Calculated properties

| formula | system | method | remark | result |
|---|---|---|---|---|
| CH3C(CH)NH2(ads) → CH2C(CH)NH2(ads) + H(ads) on Al/Cu-terminated θ-CuAl2(101) | - | harmonic transition-state theory on r2SCAN+rVV10//rev-vdW-DF2 | the same calculation in rev-vdW-DF2 missed its lab check on barriers | log10 of the forward rate constant in s⁻¹ (200 °C) 0.9; log10 of the forward rate constant in s⁻¹ (300 °C) 2.9; log10 of the forward rate constant in s⁻¹ (400 °C) 4.3 |
| surface reaction CH3CH2OH(ads) → CH3CH2O(ads) + H(ads) on Cp-covered Mo(110) (2.3 Cp nm⁻²) | 1.75 nm² cell | harmonic transition-state theory on r2SCAN+rVV10//rev-vdW-DF2 | the same calculation in rev-vdW-DF2 missed its lab check on clean surfaces' barriers | log10 of the forward rate constant in s⁻¹ (200 °C) 11.4; log10 of the forward rate constant in s⁻¹ (300 °C) 11.7; log10 of the forward rate constant in s⁻¹ (400 °C) 11.9; log10 of the backward rate constant in s⁻¹ (300 °C, per site at unit coverages) -3.9 |
| the reaction RhH(CO)4* → Rh(CO)4* + H* on Rh(111) precovered with 6.0 NH per nm² | 1.01 nm² cell | harmonic transition-state theory on RPBE//rev-vdW-DF2 | a bond is so stretched that an adsorbate may be little more than its pieces; the layer rearranges into a higher form than its reference, and a lower one may exist; an adsorbed state may be short-lived; it may split as it lands; may be too fast, as any rise to the separated fragments isn't counted | log10 of the forward rate constant in s⁻¹ (200 °C) 12.9; log10 of the forward rate constant in s⁻¹ (300 °C) 12.9; log10 of the forward rate constant in s⁻¹ (400 °C) 12.8 |
| reaction AlH(CH3)2Cl* + NiCl* → AlH(CH3)Cl* + Ni(CH3)Cl* on the Al-terminated NiAl(100) surface | - | harmonic transition-state theory on optB88-vdW//rev-vdW-DF2 | the same calculation in rev-vdW-DF2 missed its lab check on barriers; a bond is so stretched that an adsorbate may be little more than its pieces | log10 of the forward rate constant in s⁻¹ (200 °C, per site at unit coverages) 7.1; log10 of the forward rate constant in s⁻¹ (300 °C, per site at unit coverages) 8.1; log10 of the forward rate constant in s⁻¹ (400 °C, per site at unit coverages) 8.8 |
| step N2H4* + Cl* → NH2NH* + HCl* on Ir(111) with a preadsorbed Cl coverage of 7.8 nm⁻² | 1.03 nm² cell | harmonic transition-state theory on RPBE//rev-vdW-DF2 | the layer rearranges into a higher form than its reference, and a lower one may exist; the barrier may be too high, as the path starts above the reactants' lowest state; the search may have missed a lower arrangement of the layer | log10 of the forward rate constant in s⁻¹ (200 °C, per site at unit coverages) 7.7; log10 of the forward rate constant in s⁻¹ (300 °C, per site at unit coverages) 8.8; log10 of the forward rate constant in s⁻¹ (400 °C, per site at unit coverages) 9.6 |
| cyclo[C(CHCH2)CHCHCHCH]* → cyclo[C(CHCH)CHCHCHCH]* + H* on the Al-terminated (10-11) surface of Ni2Al3 | - | harmonic transition-state theory on RPBE//rev-vdW-DF2 | - | log10 of the forward rate constant in s⁻¹ (200 °C) -4.8; log10 of the forward rate constant in s⁻¹ (300 °C) -1.6; log10 of the forward rate constant in s⁻¹ (400 °C) 0.6; log10 of the backward rate constant in s⁻¹ (300 °C, per site at unit coverages) 0.8 |
| splitting of adsorbed SiBrI3 into adsorbed SiI3 and one bromine adatom on the silicon-terminated (10-11) plane of hexagonal MoSi2 | - | harmonic transition-state theory on r2SCAN+rVV10//rev-vdW-DF2 | the same calculation in rev-vdW-DF2 missed its lab check on barriers | log10 of the forward rate constant in s⁻¹ (200 °C) 4.4; log10 of the forward rate constant in s⁻¹ (300 °C) 5.9; log10 of the forward rate constant in s⁻¹ (400 °C) 6.9; log10 of the reaction probability per collision from the gas (300 °C) -5.8 |
| the reaction SiH3N(C(CH3)(NCH(CH3)2))(CH(CH3)2)* → SiH2N(C(CH3)(NCH(CH3)2))(CH(CH3)2)* + H* on Ni/Si-terminated NiSi(111) | - | harmonic transition-state theory on r2SCAN+rVV10//rev-vdW-DF2 | the same calculation in rev-vdW-DF2 missed its lab check on barriers; a lower, chelated state may have been missed | log10 of the forward rate constant in s⁻¹ (200 °C) 11.0; log10 of the forward rate constant in s⁻¹ (300 °C) 11.3; log10 of the forward rate constant in s⁻¹ (400 °C) 11.5 |
| the reaction Al(N(CH3)2)3* + ZrBr4* → Al(N(CH3)2)3Br* + ZrBr3* on Al-terminated D023-ZrAl3(110) | - | harmonic transition-state theory on rev-vdW-DF2 | this method missed its lab check on barriers | log10 of the forward rate constant in s⁻¹ (200 °C, per site at unit coverages) -1.4; log10 of the forward rate constant in s⁻¹ (300 °C, per site at unit coverages) 1.2; log10 of the forward rate constant in s⁻¹ (400 °C, per site at unit coverages) 3.0; log10 of the backward rate constant in s⁻¹ (300 °C, per site at unit coverages) 9.5 |
| splitting of surface-bound SiH2Cl2 into adsorbed SiH2Cl and one chlorine adatom on the silicon-terminated (10-12) face of TaSi2 precovered with 7.9 bromine atoms per square nanometer | 1.53 nm² cell | harmonic transition-state theory on RPBE//rev-vdW-DF2 | the surface itself rearranges; an adsorbed state may be short-lived; it may split as it lands; the layer has a lower arrangement that the search missed; the layer rearranges into a higher form than its reference, and a lower one may exist; may include a further rebuilding of the surface; only an estimate, as no saddle converged; the reactant is unbound in this method, so this means little | log10 of the forward rate constant in s⁻¹ (200 °C) -25.8; log10 of the forward rate constant in s⁻¹ (300 °C) -19.5; log10 of the forward rate constant in s⁻¹ (400 °C) -15.0 |
| reaction SiHCl3* → SiCl3* + H* on Si-terminated tetragonal WSi2(112) precovered with 9.6 CO per nm² | 1.24 nm² cell | harmonic transition-state theory on rev-vdW-DF2 | this method missed its lab check on clean surfaces' barriers; the surface itself rearranges; the layer rearranges into a lower form than its reference; the layer has a lower arrangement that the search missed; the barrier may be far too high, as the path may not begin at the reactant's lowest pose; the saddle has no imaginary mode on a rigid slab; a structure isn't fully relaxed; counts from the reactant's rearranged layer; the top may be too high, as its layer is in a higher form than the reactant's; the search may have missed a lower arrangement of the layer; may include a further rebuilding of the surface; the layer is metastable; the saddle is mainly another motion than the bond's breaking; may be too fast, as any rise to the separated fragments isn't counted | log10 of the forward rate constant in s⁻¹ (200 °C) -4.2; log10 of the forward rate constant in s⁻¹ (300 °C) -1.3; log10 of the forward rate constant in s⁻¹ (400 °C) 0.7 |
| step Ru(acac)2(CO)2* → Ru(acac)2(CO)* + CO* on the (0001) face of ruthenium precovered by 7.5 O atoms per nm² | 1.59 nm² cell, acac: acetylacetonate | harmonic transition-state theory on rev-vdW-DF2 | this method missed its lab check on clean surfaces' barriers; may be too fast, as any rise to the separated fragments isn't counted | log10 of the forward rate constant in s⁻¹ (200 °C) 8.9; log10 of the forward rate constant in s⁻¹ (300 °C) 9.6; log10 of the forward rate constant in s⁻¹ (400 °C) 10.1 |